Simulation summary

compound & symmetry & system & theory & E$_{vac}$ − E$_{F}$ [eV] \\
\hline
WMoS2Te2 & Pm & sheet, 1 layer & DFT (LDA) & 5.14 \\